In5Li2As3Te4 in Cmc2_1, orthorhombic / r2SCAN+rVV10 / magnetization M: 0.00 μB/atom
orthorhombic perovskite ScLaO3 / GGA-PBEsol / magnetization M: 0.00 μB/atom
RhGe2 in Cmcm / r²SCAN / computed band gap Eg: 0.00 eV
AlAsO3 in P6_322, hexagonal / r2SCAN+rVV10 / bulk modulus B0: 57 GPa
VO2(B) in C2/m, neutral O vacancy, O-rich / r²SCAN / energy of formation: 3.67 eV
FeGe in P4/mmm / r²SCAN / magnetization M: 0.00 μB/atom; vs observed: FeGe (B20, P213): saturation moment per atom 0.5 μB (bulk, field-saturated helimagnet)
Fe in Im-3m, cubic, ISPIN = 1 / r²SCAN / ρ: 9.14 g/cm^3 / atomization energy per atom: 3.61 eV/atom / DOS at EF: 2.646 per eV per atom; vs observed: Fe (Im-3m): cohesive energy 4.2 eV per atom (sublimation energy); Fe (α (bcc), Im-3m): density 7.86 g/cm³
(10-12)-oriented Hf10Ge7 surface in P-31m, trigonal / r²SCAN / specific surface energy: 1.84 J m⁻²
Mg4CsB3N6 in P-1, triclinic / r²SCAN / Wulff-shape surface energy Σγ_hkl A_hkl/ΣA_hkl: 0.28 J m⁻² / dominant facet family's share of the equilibrium crystal shape (ECS) area: 77 % / flatness of the minimum-surface-energy crystal shape: 6.35 / elongation of the Wulff polyhedron: 1.23 / sphericity (Wulff construction): 0.52 / formation energy at a particle size of 5 nm: -0.952 eV/atom
(0001)-oriented CuSe surface in P6_3mc, hexagonal, slab: large / r²SCAN / COOH adsorption energy (r2SCAN): -0.89 eV / HCOO adsorption energy (r2SCAN): 0.04 eV / adsorption energy of COOH relative to that of HCOO at the r²SCAN level: -0.92 eV
(001)-oriented MoWCsO6F surface in P1, triclinic / r2SCAN+rVV10 / specific surface energy: 0.24 J m⁻²
SrThPd6 in P4/mmm / r²SCAN / magnetization M: 0.00 μB/atom
Mo2Zr5Si2C6 in P6_3/mmc, hexagonal / r²SCAN / atomic volume: 13.4 A^3/atom
Al16Na3Ge2 in Cmmm, orthorhombic / r2SCAN+rVV10 / G: 30 GPa / E: 75 GPa
SnTiMg2As4 in I-42m, tetragonal / HSE06+D3 / heat of formation: -0.36 eV/atom
ScClF2 in Cmcm, orthorhombic / HSE06+D3 / heat of formation: -3.54 eV/atom
Sc2Sr3O5Te in P4/mmm, tetragonal / the study of doping limits (r2SCAN, against HSE06's band edges) / n-type pinning energy below the CBM: 0.42 eV / lowest Fermi level attainable by p-type doping, referenced to the VBM: -0.11 eV / doping limit (lesser of n-type and p-type): -0.11 eV
Ti3MnSr4O12 in Im-3m, cubic / r2SCAN+U / magnetization M: 0.00 μB/atom
Sc13Ge16 in Cmcm, orthorhombic / r²SCAN / atomic volume: 18.9 A^3/atom
Si3Se2S4 in Ibam, orthorhombic / r2SCAN+rVV10 / computed band gap Eg: 2.43 eV
(0001)-oriented NbNaSe2 surface in P6_3/mmc, hexagonal / r2SCAN+rVV10 / specific surface energy: 0.78 J m⁻²
TiPb2O6 in Pbcn, orthorhombic / r2SCAN+rVV10 / atomic volume: 12.3 A^3/atom
Zr9C6As4 in P-3m1, trigonal / r2SCAN, from the Fermi surface / average plasma frequency ωp: 3.35 eV
CrSe2 in P-3m1 / r²SCAN / ρ: 5.57 g/cm^3 / energy relative to competing phases: 53 meV per atom / atomization energy per atom: 3.49 eV/atom / DOS at EF: 0.51 per eV per atom